Calculated properties

At the GGA-PBE level, rhombohedral ordered Hf<sub>0.4</sub>Ti<sub>0.6</sub>C (space group R-3m, rhombohedral) (-1% equibiaxial strain in (0001)) shows an electronic DOS in a window of about ±0.2 eV centered on the Fermi energy of 0.155 states/eV per atom, a strain energy of 3.765 meV per atom and a ⟨σ<sub>∥</sub>⟩ (tension positive) of -5.436 GPa.
At the GGA-PBEsol level, a sheet of SbVN2Cl2 (-1.6% biaxial strain in its plane) shows an electronic DOS in a window of about ±0.2 eV centered on the Fermi energy of 0.405 states/eV per atom and a strain energy of 4.129 meV per atom.
At the GGA-PBE level, cubic Mn<sub>3</sub>Al (space group Fm-3m, cubic) (remark: not the ground state) shows an electronic DOS in a window of about ±0.2 eV centered on the Fermi energy of 1.343 states/eV per atom, a mean carrier speed at the Fermi energy of 1.533 10⁵ m/s, a DOS spin polarization near E<sub>F</sub> of 22.50 %, a G<sub>Hill</sub> of 89.76 GPa, a VRH Young's modulus of 230.0 GPa and an elastic constant C<sub>11</sub> of 239.2 GPa.
At the MS2 level, orthorhombic TaWMo<sub>2</sub>P<sub>4</sub> (space group Pmm2, orthorhombic) (+1.6% equibiaxial strain in (001)) shows an electronic DOS in a window of about ±0.2 eV centered on the Fermi energy of 0.381 states/eV per atom.
At the optB86b-vdW level, VSi2 (space group I4/mmm) shows an electronic DOS in a window of about ±0.2 eV centered on the Fermi energy of 0.406 states/eV per atom and a mean carrier speed at the Fermi energy of 5.012 10⁵ m/s.
At the rVV10 level, SnZnTiTe4 (space group R3m) shows an electronic DOS in a window of about ±0.2 eV centered on the Fermi energy of 0.416 states/eV per atom, a DOS spin polarization near E<sub>F</sub> of 54.10 % and a largest single-site spin moment (m<sub>max</sub>) of 0.289 Bohr magnetons.
At the GGA-PBEsol level, tetragonal HfTa<sub>2</sub>C<sub>3</sub> (space group I4/mmm, tetragonal) (+1.6% axial strain along [100] at fixed cross-section) shows an electronic DOS in a window of about ±0.2 eV centered on the Fermi energy of 0.290 states/eV per atom, a strain energy of 5.016 meV per atom and a tension-positive uniaxial stress of 8.714 GPa.
According to GGA-PBEsol, orthorhombic Cu<sub>3</sub>Ge (space group Pmmn, orthorhombic) (same cell size and shape as Cu<sub>3</sub>Sn) has an electronic DOS in a window of about ±0.2 eV centered on the Fermi energy of 0.311 states/eV per atom.
At the DFT-LDA level, orthorhombic SiC (space group Imm2, orthorhombic) (remark: doubtful) shows an electronic DOS in a window of about ±0.2 eV centered on the Fermi energy of 0.258 states/eV per atom.
According to DFT-LDA, rhombohedral Al<sub>4</sub>C<sub>2</sub>Sn (space group R3m, rhombohedral) has an electronic DOS in a window of about ±0.2 eV centered on the Fermi energy of 0.229 states/eV per atom.
According to GGA-PBEsol, alpha-Ge has an electronic DOS in a window of about ±0.2 eV centered on the Fermi energy of 0.018 states/eV per atom, a G<sub>Hill</sub> of 47.92 GPa, a VRH Young's modulus of 116.2 GPa, an elastic constant C<sub>11</sub> of 114.5 GPa, an elastic constant C<sub>12</sub> of 43.82 GPa and an elastic constant C<sub>44</sub> of 58.77 GPa. When it is measured, the shear modulus is 54.5 GPa (isotropic aggregate from single-crystal elastic data), the Young's modulus is 141 GPa (orientation average), the C11 is 128.53 GPa (single crystal, 293 K, high purity), the C12 is 48.3 GPa (single crystal, 298 K) and the C44 is 67 GPa (cubic, single crystal, 298 K, adiabatic).
At the vdW-DF-cx level, ScTaGe4 (space group F222) (-0.8% uniaxial strain along [100]) shows an electronic DOS in a window of about ±0.2 eV centered on the Fermi energy of 0.349 states/eV per atom.
At the vdW-DF2 level, IrRhPt6 (space group P-6m2) shows an electronic DOS in a window of about ±0.2 eV centered on the Fermi energy of 1.856 states/eV per atom.
At the GGA-PBE level, orthorhombic ZrMoH (space group Amm2, orthorhombic) shows an electronic DOS in a window of about ±0.2 eV centered on the Fermi energy of 0.602 states/eV per atom and a mean carrier speed at the Fermi energy of 5.073 10⁵ m/s.
At the GGA-PBE level, orthorhombic ordered TiSi<sub>0.5</sub>Ge<sub>0.5</sub> (space group Pmmm, orthorhombic) shows an electronic DOS in a window of about ±0.2 eV centered on the Fermi energy of 0.614 states/eV per atom.
At the GGA-PBE level, cubic W<sub>3</sub>Mn (space group Pm-3n, cubic) (remark: doubtful) shows an electronic DOS in a window of about ±0.2 eV centered on the Fermi energy of 1.059 states/eV per atom.
According to GGA-PBE, TaSiC2 (space group R3m) has an electronic DOS in a window of about ±0.2 eV centered on the Fermi energy of 0.391 states/eV per atom and a mean carrier speed at the Fermi energy of 3.636 10⁵ m/s.
At the r²SCAN level, tetragonal Hf<sub>2</sub>Rh (space group I4/mcm, tetragonal) (under biaxial strain of +2% in the (100) plane, other dimensions fixed) shows an electronic DOS in a window of about ±0.2 eV centered on the Fermi energy of 1.040 states/eV per atom, a strain energy of 13.00 meV per atom and a ⟨σ<sub>∥</sub>⟩ (tension positive) of 5.492 GPa.
According to GGA-PBEsol, cubic V<sub>2</sub>MnSi (space group Fm-3m, cubic) has an electronic DOS in a window of about ±0.2 eV centered on the Fermi energy of 1.361 states/eV per atom, a mean carrier speed at the Fermi energy of 2.410 10⁵ m/s, a largest single-site spin moment (m<sub>max</sub>) of 0.889 Bohr magnetons and a DOS spin polarization near E<sub>F</sub> of 35.68 %.
According to GGA-PBEsol, tetragonal MnFePd<sub>3</sub>Ni<sub>3</sub> (space group P-4m2, tetragonal) has an electronic DOS in a window of about ±0.2 eV centered on the Fermi energy of 0.684 states/eV per atom, a DOS spin polarization near E<sub>F</sub> of -39.59 % and a largest single-site spin moment (m<sub>max</sub>) of 3.676 Bohr magnetons.
At the optB88-vdW level, rhombohedral GaInNAs (space group R3m, rhombohedral) (at 3 GPa) shows an electronic DOS in a window of about ±0.2 eV centered on the Fermi energy of 0.241 states/eV per atom.
According to WC, Sr2RuO2S2 (space group I4/mmm) (+1.5% biaxial strain in the (110) plane) has an electronic DOS in a window of about ±0.2 eV centered on the Fermi energy of 0.499 states/eV per atom, a DOS spin polarization near E<sub>F</sub> of -41.38 % and a largest single-site spin moment (m<sub>max</sub>) of 1.232 Bohr magnetons.
According to PBE+D3(BJ), trigonal ordered VS<sub>1.5</sub>Te<sub>0.5</sub> (space group P3m1, trigonal) (same cell size and shape as Mo<sub>2</sub>S<sub>3</sub>Te) has an electronic DOS in a window of about ±0.2 eV centered on the Fermi energy of 0.586 states/eV per atom, a DOS spin polarization near E<sub>F</sub> of -48.76 % and a largest single-site spin moment (m<sub>max</sub>) of 0.667 Bohr magnetons.
According to r²SCAN, orthorhombic ordered Sn<sub>0.5</sub>Ge<sub>0.5</sub> (space group Pmna, orthorhombic) (+1% equibiaxial strain in (001)) has an electronic DOS in a window of about ±0.2 eV centered on the Fermi energy of 0.068 states/eV per atom, a strain energy of 1.407 meV per atom and a ⟨σ<sub>∥</sub>⟩ (tension positive) of 0.877 GPa.